Simulation summary

Task: estimate the RPBE//rev-vdW-DF2 result for C2H5 adsorbed on Ru(0001) precovered with 1.3 hfac per nm² (1.59 nm² cell, hfac: hexafluoroacetylacetonate) (remark: the same calculation in rev-vdW-DF2 missed its lab check on clean surfaces; the clean surface's cell may differ in width).
Answer: adsorption energy penalty vs. the clean surface (positive = weaker binding) 0.08 eV

Task: estimate the r²SCAN+rVV10//rev-vdW-DF2 result for MoO₂I₂ adsorbed on I-precovered Mo(110) with 5.3 I atoms per nm² (1.12 nm² cell) (remark: the same calculation in rev-vdW-DF2 missed its lab check on clean surfaces; the layer rearranges into a higher form than its reference, and a lower one may exist; it may split as it lands).
Answer: adsorption energy penalty vs. the clean surface (positive = weaker binding) 3.30 eV